Simulation summary

compound  theory  result
CoSi2 on Si, type B, 1/3 B in plane 0, doped to 2 × 10²⁰ cm⁻³  DFT (PBEsol)  work of separation (WoS) 3.22 J m-2; Fermi level depth in the slab's bands 0.00 eV
TiN/1.8-nm HfO2/0.5-nm SiO2 with 1 cap-plane La, 3 oxygen-plane N and 4 contact-plane W atoms  DFT (PBE)  work of separation (WoS) 5.31 J m-2
ZrN-gated HfO2/SiO2 bilayer (1.8 nm/0.5 nm) containing 1 cap-plane Y along with 3 O-plane and 4 contact-plane vacancies  PBEsol rigid separation  work of separation (WoS) 8.68 J m-2
HfN electrode on a bilayer dielectric of 2.4-nm-thick HfO2 and 0.5-nm-thick SiO2 with 2 carbon and 1 nitrogen atoms in the oxygen plane  PBEsol rigid separation  work of separation (WoS) 8.71 J m-2
MoC on 2.2 nm HfO2 and 1 nm SiO2, cap plane with 2 Sc, contact plane with 3 Ta and 1 Ti  PBEsol rigid separation  work of separation (WoS) 5.79 J m-2